{"compound": "Al4Ni2ScCa", "space_group": "#38", "method": "DFT (PBEsol)", "DOS within ~0.2 eV of E_F [states/eV per atom]": 0.522, "Hill shear modulus [GPa]": 55.26, "Hill Young's modulus E_H [GPa]": 137.5, "Poisson's ratio (Voigt–Reuss–Hill average)": 0.244, "speed of sound (longitudinal, polycrystalline) [km/s]": 6.492, "v_t (polycrystal) [km/s]": 3.775}
{"compound": "Fe2V3 (110) surface", "space_group": "#123", "system": "8.1 Å slab", "method": "r2SCAN+rVV10", "remark": "doubtful", "DOS within ~0.2 eV of E_F [states/eV per atom]": 0.887, "spin polarisation near the Fermi level [%]": -10.83, "max. atomic spin moment m_s [μ_B]": 2.652}
{"compound": "GaMnPtBa", "space_group": "#8", "method": "DFT (r2SCAN)", "net magnetic moment μ [Bohr magnetons per atom]": 1.00}
{"compound": "rock-salt NbC", "space_group": "Fm-3m", "system": "Sb substituting for Nb, 1 in 16", "method": "hybrid DFT (HSE06)", "DOS within ~0.4 eV of E_F [states/eV per atom]": 0.285}
{"compound": "Zr3S3Se2Te", "space_group": "#156", "system": "phosphorus-for-selenium substitution (site 2 of 2), P doping level: 25%", "method": "HSE06+D3(BJ)", "DOS within ~0.4 eV of E_F [states/eV per atom]": 0.153}
{"compound": "ZrTi3Pt4Si4", "space_group": "Pm", "method": "r2SCAN+SOC", "DOS within ~0.4 eV of E_F [states/eV per atom]": 0.367}
{"compound": "RuSb (010) surface", "space_group": "#62", "system": "9.5 Å slab", "method": "PET-OMat-S (machine-learned potential)", "γ_surf [J/m2]": 1.44}
{"compound": "RuBaP (101) surface", "space_group": "#129", "system": "3.7 Å slab", "method": "hybrid DFT (HSE06)", "DOS within ~0.2 eV of E_F [states/eV per atom]": 0.856}
{"compound": "AuNi4Yb", "space_group": "#216", "method": "DFT (r2SCAN)", "remark": "4f moments left out", "DOS within ~0.4 eV of E_F [states/eV per atom]": 1.117, "spin polarisation near the Fermi level [%]": -57.96, "max. atomic spin moment m_s [μ_B]": 0.546}
{"compound": "VMgO3", "space_group": "#63", "system": "gold-for-vanadium substitution, Au doping level: 25%", "method": "hybrid DFT (HSE06)", "mean nearest-neighbor distance d_NN of the dopant site [Å]": 1.962, "change in average atomic volume [%]": 1.109}
{"compound": "ordered Ga0.5Al0.5As0.625Sb0.375", "space_group": "#156", "system": "tin-for-gallium substitution (site 2 of 4), substituted fraction x = 1/12", "method": "DFT (r2SCAN)", "remark": "doubtful", "cell spin magnetic moment [μ_B]": 0.250, "max. atomic spin moment m_s [μ_B]": 0.039}
{"compound": "double perovskite TaInBa2O6", "system": "lutetium-for-barium substitution, substituted fraction x = 1/8", "method": "DFT (PBEsol)", "cell parameter a [Å]": 8.288, "change in average atomic volume [%]": 0.632}
{"compound": "Mo3W2V3 (010) surface", "space_group": "#71", "system": "8.7 Å slab", "method": "hybrid DFT (HSE06)", "calculated band-gap energy [eV]": 0.00}
{"compound": "UNa4O5", "space_group": "#87", "system": "vanadium-for-uranium substitution, substituted fraction x = 1/4", "method": "DFT (PBEsol)", "cell spin magnetic moment [μ_B]": 1, "max. atomic spin moment m_s [μ_B]": 0.226}
{"compound": "GaAl2AsSb2", "space_group": "Cm", "system": "(010) surface, 6.4 Å film", "method": "HSEsol", "calculated direct gap E_g,dir [eV]": 0.990}
{"compound": "AuMoV2", "system": "(100)-oriented slab, ca. 9 Å thick, in the ordered crystal's own setting", "method": "HISS", "remark": "doubtful: the cells may be in different spin or electronic states, so their differences needn't come from the stated change", "workfunction [eV]": 3.88}
{"compound": "RhLa2As2 (11-20) surface", "space_group": "#194", "system": "8.5 Å slab", "method": "SOGGA", "remark": "doubtful: it includes the strain energy of another functional's geometry", "γ_surf [J/m2]": 1.23}
{"compound": "SrRbSb", "space_group": "#129", "method": "DFT (r2SCAN)", "cell volume per atom [A^3/atom]": 46.1}
{"compound": "AlZnAg2F7 weberite", "method": "B3PW91", "calculated largest gap near E_F [eV]": 4.052, "calculated E_LUMO − E_HOMO [eV]": 4.052}
{"compound": "ordered In0.4Al0.6P0.2As0.8", "space_group": "#119", "system": "germanium-for-arsenic substitution (site 1 of 2), substituted fraction x = 1/12", "method": "DFT (r2SCAN)", "cell parameter a [Å]": 4.085, "length of lattice vector c [Å]": 29.35, "mean distance between the dopant and its 4 nearest neighbours [Å]": 2.535, "change in average atomic volume [%]": 0.294}
{"compound": "Al8Ru (101) surface", "space_group": "#139", "system": "14.2 Å slab", "method": "DFT (r2SCAN)", "mean nearest-neighbour distance [Å]": 2.651, "extent of the slab's atomic coordinates along the surface normal [Å]": 12.85, "minimum interatomic distance [Å]": 2.566}
{"compound": "NaHCN2", "space_group": "#57", "system": "neutral vacancy on the nitrogen sublattice (3-fold site), 40 atoms per supercell", "method": "DFT (LDA)", "cell spin magnetic moment [μ_B]": 1, "max. atomic spin moment m_s [μ_B]": 0.416}
{"compound": "In3ScS6", "space_group": "#11", "system": "yttrium-for-scandium substitution, substituted fraction x = 1/4", "method": "AM05", "remark": "doubtful: it includes the strain energy of another functional's geometry", "substitution energy E_sub [eV]": -0.85}
{"compound": "Al3Cu8Ru", "space_group": "#156", "system": "neutral vacancy on the copper sublattice (site 6 of 8), 36 atoms per supercell", "method": "optB88-vdW", "DOS within ~0.4 eV of E_F [states/eV per atom]": 0.377}